Relaxed structures from a DFT study of interstitial O near the interface of HfO2/SiO2 on Si(110)

They can include metastable forms and reference structures, such as a clean host or a free molecule. Learned potentials proposed many of the starting structures, and made any amorphous part.

A periodic cell (H8Hf68O261Si244), relaxed in HSE06:
581
Lattice="10.8885 11.549 0 -10.8885 11.549 0 -0.6497 0.8591 35.8661" pbc="T T T"
Si 2.393 5.857 0.186
Si 2.394 17.406 0.191
Si -2.874 6.002 0.297
Si 1.169 7.911 0.328
Si -4.183 7.976 0.275
Si 6.709 7.976 0.271
Si -8.346 9.863 0.26
Si 2.541 9.862 0.252
Si -2.993 10.04 0.346
Si 7.898 10.04 0.345
Si -2.872 17.549 0.297
Si 1.171 19.46 0.334
Si -4.128 15.513 0.367
Si 6.76 15.513 0.367
Si -4.394 11.932 0.535
Si 6.496 11.933 0.53
Si -2.786 13.599 0.53
Si 8.104 13.6 0.532
Si -8.304 13.688 0.48
Si 2.585 13.687 0.476
Si 1.106 3.944 0.554
Si -9.656 11.775 0.577
Si 1.231 11.775 0.567
Si 1.106 15.492 0.553
Si 3.921 5.965 2.089
Si 3.921 17.514 2.095
Si -5.59 7.909 2.194
Si 5.3 7.909 2.188
Si -7.007 9.8 2.235
Si 3.882 9.8 2.225
Si -1.557 5.982 2.286
Si -0.175 7.92 2.289
Si -1.566 9.857 2.273
Si -5.543 15.619 2.283
Si 5.345 15.618 2.284
Si -1.555 17.53 2.286
Si -0.172 19.469 2.296
Si -1.563 21.406 2.275
Si -1.454 2.1 2.433
Si -5.716 11.757 2.41
Si 5.173 11.756 2.403
Si -1.454 13.648 2.43
Si -6.963 13.729 2.389
Si 3.926 13.728 2.385
Si -0.125 0.173 2.467
Si -0.2 4.059 2.458
Si -0.126 11.721 2.457
Si -0.199 15.606 2.456
Si 2.584 5.99 4.115
Si 2.584 17.538 4.122
Si -2.891 5.998 4.215
Si -4.279 7.896 4.168
Si 1.182 7.894 4.209
Si 6.612 7.896 4.162
Si -8.329 9.797 4.209
Si -2.903 9.812 4.212
Si 2.562 9.796 4.197
Si 7.987 9.812 4.213
Si -4.257 11.737 4.249
Si 6.634 11.737 4.24
Si -4.236 15.623 4.232
Si 6.653 15.622 4.233
Si -2.889 17.547 4.214
Si 1.183 19.442 4.218
Si 1.201 4.093 4.315
Si -9.648 11.737 4.322
Si 1.242 11.736 4.309
Si -8.355 13.71 4.277
Si -2.913 13.67 4.262
Si 2.535 13.709 4.272
Si 7.977 13.671 4.266
Si 1.202 15.64 4.314
Si -1.54 5.989 6.14
Si 3.906 5.981 6.091
Si -5.618 7.894 6.101
Si -0.163 7.894 6.143
Si 5.273 7.894 6.093
Si -6.964 9.816 6.136
Si -1.539 9.814 6.142
Si 3.93 9.816 6.12
Si 5.274 11.752 6.143
Si -5.614 15.612 6.136
Si 5.28 15.614 6.139
Si -1.536 17.537 6.14
Si 3.907 17.53 6.099
Si -1.534 21.364 6.143
Si -1.53 2.133 6.186
Si -0.175 4.071 6.224
Si -0.177 11.745 6.16
Si 10.712 11.746 6.177
Si -5.62 11.751 6.152
Si -6.965 13.687 6.165
Si -1.531 13.68 6.179
Si 3.929 13.688 6.157
Si -0.175 15.617 6.221
Si -0.159 19.445 6.154
Si -2.91 5.988 8.044
Si -4.29 7.894 8.03
Si 1.215 7.904 8.046
Si 6.613 7.899 8.015
Si 2.565 9.821 8.045
Si 1.22 11.749 8.024
Si -2.911 17.533 8.038
Si 1.195 4.05 8.146
Si 2.566 5.966 8.057
Si -8.32 9.828 8.072
Si -2.925 9.814 8.059
Si 7.974 9.817 8.061
Si -9.679 11.748 8.054
Si -4.27 11.756 8.069
Si 6.63 11.759 8.056
Si -8.33 13.682 8.081
Si -2.899 13.68 8.104
Si 2.567 13.686 8.073
Si 8 13.685 8.118
Si -4.262 15.6 8.06
Si 1.2 15.602 8.14
Si 6.631 15.605 8.065
Si 2.564 17.519 8.065
Si 1.217 19.456 8.064
Si -1.473 6.001 9.897
Si -5.659 7.894 9.947
Si 5.249 7.9 9.926
Si -0.195 11.735 9.862
Si 5.238 11.742 9.944
Si -1.484 17.545 9.896
Si -0.196 23.278 9.908
Si -1.501 2.119 10.044
Si 3.927 5.949 10.002
Si -0.147 7.928 9.952
Si -7 9.831 10.039
Si -1.544 9.827 9.963
Si 3.891 9.825 9.998
Si -5.64 11.757 9.98
Si -7.018 13.685 10.031
Si -1.493 13.673 10.01
Si 3.887 13.693 10.021
Si -5.6 15.573 9.996
Si 5.289 15.595 9.999
Si 3.894 17.492 10.03
Si -0.151 19.466 9.968
Si -1.545 21.366 9.978
Si -0.168 4.075 10.083
Si -0.171 15.622 10.068
Si 1.119 11.743 11.745
Si -2.796 6.01 11.785
Si -4.183 7.878 11.752
Si 1.254 7.893 11.841
Si 6.691 7.877 11.759
Si -9.789 11.734 11.816
Si 6.612 11.719 11.819
Si 2.36 13.729 11.846
Si -4.051 15.562 11.786
Si 6.828 15.595 11.797
Si -2.829 17.537 11.77
Si 2.573 5.976 11.948
Si -2.87 9.838 11.918
Si 8.035 9.806 11.944
Si 2.522 9.856 11.942
Si -4.242 11.774 11.853
Si 7.987 13.583 11.939
Si -8.528 13.72 11.876
Si 1.212 19.411 11.889
Si -8.394 9.837 11.98
Si -2.793 13.605 11.971
Si 2.532 17.495 11.992
Si 1.087 4.125 12.1
Si 1.016 15.625 12.124
Si -5.516 15.643 13.523
Si 5.358 15.649 13.527
Si -5.755 11.969 13.615
Si 5.112 11.959 13.582
Si -7.053 13.891 13.616
Si 3.825 13.89 13.596
Si -0.056 7.909 13.743
Si -5.484 7.99 13.654
Si 5.369 7.983 13.654
Si -6.783 9.888 13.719
Si 4.079 9.898 13.733
Si -0.137 11.753 13.691
Si -0.224 23.244 13.726
Si 4.072 5.999 13.775
Si -1.596 6.17 13.771
Si -1.412 9.761 13.811
Si -1.662 17.505 13.779
Si 4.065 17.553 13.802
Si -0.112 19.252 13.797
Si -1.402 21.187 13.874
Si -0.253 4.34 14.143
Si 8.964 13.238 14.075
Si -1.68 13.462 14.101
Si -0.466 15.538 14.141
O -1.19 3.068 14.504
O 1.22 11.85 14.671
O -9.921 12.169 14.819
H 5.841 12.182 14.827
H -2.552 6.312 14.904
O -4.505 8.339 14.925
H -5.03 12.2 14.864
H -2.647 17.717 14.875
O 6.337 8.244 14.95
O -7.589 14.348 15.139
O 3.287 14.335 15.123
O 0.831 7.896 15.158
O -5.249 15.518 15.192
O 5.627 15.503 15.193
O 0.808 19.118 15.195
O 3.523 5.492 15.275
O -2.128 9.366 15.251
O -7 9.579 15.335
O 3.513 17.028 15.296
O -2.211 20.921 15.29
O 3.828 9.676 15.356
O 8.04 12.796 15.355
O -2.653 13.021 15.384
O 0.504 4.619 15.586
O 0.224 15.784 15.646
Si -6.769 15.604 15.842
Si 4.107 15.581 15.845
Si -3.6 9.231 15.914
Si 7.212 9.155 15.944
O 0.551 21.552 16.006
O -4.036 10.785 16.12
O 6.665 10.667 16.182
Si -9.69 11.461 16.234
Si 1.251 11.553 16.245
O 0.407 10.189 16.442
Si 0.947 20.066 16.484
Si 0.908 8.656 16.57
Si -3.268 12.135 16.62
Si 7.458 12.004 16.655
Si -7.452 9.86 16.837
O -8.175 11.309 16.753
Si 3.438 9.91 16.885
O 2.706 11.357 16.904
O 0.533 12.743 17.001
Si 0.041 4.555 17.124
O 2.399 8.696 17.193
Si -0.134 16.07 17.184
O 2.412 20.177 17.159
O -3.672 8.472 17.323
O -1.373 5.32 17.388
O 7.174 8.398 17.351
O -10.458 12.167 17.433
O -6.837 15.499 17.432
O 4.044 15.464 17.434
O -1.485 16.956 17.352
O -4.348 12.973 17.515
O 8.659 11.568 17.648
O -2.088 11.668 17.627
O 6.433 12.901 17.553
O -0.088 19.696 17.643
O -0.211 3.061 17.668
O -0.043 8.004 17.674
O 1.169 5.248 18.047
O -0.46 14.743 18.041
O 1.056 16.842 17.969
O -6.398 9.914 18.061
O 4.509 9.915 18.096
Si 0.506 1.859 18.435
Si 0.482 13.5 18.4
O -3.774 5.854 18.615
Si -2.186 5.709 18.703
Si -2.234 17.326 18.712
O -3.823 17.435 18.667
O -8.915 13.776 19.017
O 1.932 13.883 19.021
Si 6.486 13.339 19.119
Si -4.36 13.356 19.098
O -1.87 7.29 19.165
Hf -3.992 7.91 19.154
Si -0.387 7.995 19.233
O -1.887 18.9 19.159
Hf -4.029 19.494 19.206
Si -0.403 19.608 19.201
O -3.56 14.712 19.339
O 7.283 14.706 19.308
Hf -7.217 15.262 19.348
Hf 3.647 15.279 19.353
Hf -1.756 11.132 19.476
Hf 9.126 11.187 19.505
Si 1.288 5.552 19.647
Si -6.648 9.496 19.627
O -0.099 12.568 19.625
Si 1.261 17.147 19.571
O -6.07 7.93 19.658
O 4.772 7.908 19.666
Si 4.222 9.481 19.651
O -5.868 13.616 19.739
O -0.225 1.229 19.776
O 4.992 13.608 19.775
O 2.846 17.149 19.805
O 2.867 5.592 19.916
O -0.501 9.439 19.949
O -3.159 9.612 19.853
O 7.723 9.647 19.873
O -3.615 12.16 19.948
O 0.625 18.607 19.925
O 0.608 6.987 20
O 7.26 12.181 19.998
O -0.514 21.033 19.962
O -1.865 4.925 20.082
O -8.137 9.802 20.123
O 2.736 9.801 20.137
O -1.883 16.554 20.09
O 0.599 4.345 20.463
O 0.579 16.002 20.47
O -5.851 16.319 20.484
O 5.028 16.341 20.495
Hf -3.883 4.542 20.708
O 5.24 10.123 20.726
O -5.648 10.174 20.693
Hf -3.877 16.105 20.713
O -4.164 6.708 20.991
O -4.198 18.271 21.017
Hf -9.282 13.048 21.099
Hf 1.622 13.005 21.068
O -7.874 14.515 21.135
O 2.998 14.507 21.139
Hf 4.468 6.624 21.401
Hf 4.51 18.206 21.411
O -1.847 11.299 21.513
O 9.024 11.274 21.549
Hf -3.97 10.77 21.577
Hf 6.914 10.756 21.603
O -7.716 12.05 21.816
O 3.181 12.031 21.798
Hf -0.78 4.594 21.924
Hf -0.783 16.264 21.928
O 3.086 7.962 22.026
O -10.16 11.226 21.983
O 0.726 11.2 21.98
Hf -6.287 13.656 21.986
Hf 4.592 13.655 21.982
O 3.116 19.532 22.022
O -1.33 7.489 22.094
Hf -8.389 10.013 22.128
Hf 2.489 9.993 22.146
O -4.49 14.616 22.058
O 6.397 14.614 22.058
O -1.345 18.973 22.099
Hf -0.888 9.459 22.23
Hf -0.904 20.967 22.222
O -2.78 5.029 22.497
O -2.818 16.582 22.523
O -3.1 9.222 22.578
O -5.218 12.007 22.623
O 5.66 12.009 22.631
O -3.095 20.742 22.586
O -1.462 2.84 22.711
O -1.419 14.471 22.7
O 1.001 2.201 22.842
O 3.395 5.573 22.798
Hf -3.129 7.126 22.791
O 1.024 13.704 22.817
O 3.418 17.143 22.786
Hf -3.168 18.666 22.821
O 0.957 20.34 22.914
O 0.503 5.55 22.965
O 0.953 8.79 22.954
O 0.546 17.12 22.997
O -5.259 7.405 23.085
O 5.6 7.387 23.108
Hf 10.141 12.41 23.244
Hf -0.749 12.453 23.234
Hf 1.774 6.973 23.447
Hf 1.804 18.548 23.449
O -7.125 14.441 23.725
Hf -3.301 14.482 23.746
O 3.758 14.452 23.721
O -7.088 10.022 23.751
O 3.785 10.014 23.763
Hf 7.567 14.422 23.759
O -1.101 10.516 23.889
O 8.234 12.492 23.912
O -2.646 12.564 23.87
O -1.087 22.018 23.888
O 5.981 16.227 24.445
O -4.906 16.238 24.458
Hf -6.872 16.393 24.535
Hf 4.016 16.394 24.525
Hf -5.99 8.495 24.609
Hf 4.877 8.479 24.621
O -4.595 10.13 24.636
O 6.282 10.113 24.626
Hf -5.911 11.682 24.575
Hf 4.964 11.662 24.576
O -2.551 6.713 24.739
Hf -8.971 13.845 24.746
Hf 1.914 13.854 24.734
O 3.326 7.105 24.832
O -4.828 13.425 24.801
O 6.046 13.409 24.807
O -2.553 18.267 24.759
O 3.351 18.671 24.83
O -10.674 12.679 25.009
O 0.196 12.718 25.007
O 2.093 4.277 25.27
O -7.748 12.325 25.261
O 3.13 12.329 25.253
O 2.093 15.834 25.267
O 0.687 6.79 25.354
Hf -2.607 10.53 25.415
Hf 8.281 10.537 25.41
O 0.702 18.367 25.364
O -2.942 3.506 25.644
O -2.936 15.076 25.655
Hf -3.739 5.439 26.001
O -5.016 7.082 25.991
O -1.197 9.191 25.98
Hf -3.739 16.997 26.025
O -5.029 18.633 26.004
O -1.201 20.747 26.003
Hf -1.09 7.317 26.109
Hf -1.083 18.875 26.12
O -1.988 12.021 26.467
O 8.912 12.011 26.481
O -6.371 9.23 26.584
O 4.5 9.226 26.595
O -5.63 11.808 26.637
O 5.242 11.803 26.636
O 3.896 5.413 26.658
Hf -4.441 13.896 26.744
Hf 6.436 13.891 26.749
O 3.897 16.965 26.65
Hf 1.757 5.676 26.805
Hf 1.757 17.23 26.804
O -9.282 13.601 26.887
O 1.605 13.605 26.884
Hf -0.094 12.081 27.046
O -3.516 9.853 27.088
O 7.355 9.866 27.078
Hf -10.975 12.066 27.056
O -6.476 14.114 27.209
O 4.408 14.112 27.214
O -2.301 6.125 27.316
O -2.3 17.689 27.333
Hf -6.426 7.34 27.449
O -9.144 10.834 27.381
O 1.733 10.839 27.372
Hf -7.63 12.351 27.413
Hf 3.248 12.352 27.41
O -4.656 15.824 27.416
O 6.233 15.822 27.403
Hf 4.454 7.338 27.466
O 0.149 4.675 27.575
O 2.441 7.543 27.606
O 0.149 16.231 27.574
O 2.452 19.095 27.607
Hf -5.171 10.209 27.912
Hf 5.706 10.207 27.915
O -0.129 7.419 27.975
O -0.119 18.967 27.986
Hf 1.114 9.042 28.269
Hf 1.127 20.589 28.277
Hf -6.486 15.736 28.431
Hf 4.404 15.743 28.426
O -0.414 1.759 28.485
O 2.462 4.557 28.475
O -0.494 10.464 28.484
O -4.049 13.175 28.511
O 6.837 13.169 28.511
O -0.421 13.318 28.477
O 2.464 16.109 28.473
O -0.484 22.006 28.496
Hf 1.042 3.05 28.704
Hf 1.041 14.604 28.7
O -5.556 8.51 28.933
O 5.337 8.505 28.94
Hf -1.12 5.676 28.977
O -6.595 11.438 29.014
O 4.283 11.438 29.013
Hf -1.115 17.231 28.986
O -5.988 17.615 29.036
O 4.909 17.62 29.024
O -8.25 13.384 29.267
O 2.629 13.383 29.266
O -2.633 4.626 29.731
O -2.831 11.298 29.685
O 8.063 11.298 29.685
O -2.63 16.179 29.735
Si -1.361 10.657 29.85
Si -1.359 22.202 29.856
Si -3.57 12.71 29.968
Si 7.318 12.705 29.969
O 0.193 4.345 30.136
O 1.742 8.96 30.072
O 0.196 15.894 30.139
O 1.75 20.509 30.081
O -6.208 14.846 30.33
O 4.68 14.847 30.323
O -1.635 9.192 30.371
O -1.645 20.738 30.374
O -1.164 6.752 30.638
Hf -5.529 7.234 30.631
Hf 5.358 7.229 30.64
Hf -6.781 12.689 30.591
Hf 4.103 12.691 30.587
O 8.333 13.748 30.637
O -2.552 13.751 30.636
O -1.16 18.302 30.649
O -0.452 11.506 30.873
O -4.857 12.462 30.903
O 6.028 12.457 30.899
O -0.452 23.048 30.883
O -3.667 7.585 31.019
O -3.668 19.127 31.032
Si -2.718 3.749 31.074
Si -2.716 15.3 31.076
Si -2.104 7.915 31.21
Si -2.106 19.463 31.219
O -6.895 8.4 31.389
O 3.985 8.395 31.384
Si 2.393 8.492 31.495
Si 2.402 20.042 31.503
O 0.428 2.326 31.652
Si 0.05 3.906 31.707
O 0.428 13.876 31.658
Si 0.052 15.457 31.711
Si -5.695 15.601 31.724
Si 5.192 15.603 31.718
O -6.049 17.148 31.711
O 4.84 17.151 31.699
O 1.786 7.053 31.918
O -4.099 15.456 31.885
O 6.788 15.457 31.882
O 1.796 18.602 31.924
O -1.5 4.091 32.11
O -7.588 11.785 32.134
O 3.295 11.787 32.129
Si -11.102 12.457 32.142
Si -0.218 12.457 32.139
O -1.498 15.642 32.113
O 1.1 4.67 32.665
O 1.992 9.525 32.656
O 1.102 16.221 32.668
O 1.999 21.074 32.665
O -1.911 8.317 32.764
O -6.459 14.668 32.833
O 4.428 14.673 32.828
O -1.909 19.87 32.772
O -1.604 12.66 32.941
O 9.291 12.666 32.946
Si -8.601 11.036 33.146
Si 2.282 11.035 33.139
O -10.017 11.801 33.123
O 0.865 11.796 33.119
Si 1.283 6.204 33.185
Si 1.289 17.754 33.19
O -0.184 6.622 33.681
O -0.178 18.177 33.684
Si -1.315 7.675 34.096
Si -1.312 19.226 34.101
O 2.266 6.418 34.478
Si -1.929 12.701 34.514
Si 8.963 12.703 34.518
Si -6.532 14.62 34.46
Si 4.358 14.621 34.456
O 2.27 17.966 34.483
O -8.142 10.938 34.71
O 2.744 10.935 34.702
O -2.472 6.888 34.901
H -5.733 8.803 34.95
H 5.163 8.803 34.943
O -2.72 11.336 34.907
O 8.171 11.338 34.906
O -2.744 14.042 34.937
O 8.149 14.044 34.94
O -8.073 14.628 34.945
O 2.818 14.627 34.941
O -2.467 18.433 34.903
O -0.636 8.83 35.004
O -5.853 13.253 35.016
O 5.04 13.253 35.008
O -5.771 15.967 34.967
O 5.119 15.967 34.965
O -0.636 20.38 35.013
O -0.515 12.798 35.245
O -0.513 1.245 35.254
H -0.491 4.626 35.285
H -0.489 16.178 35.283
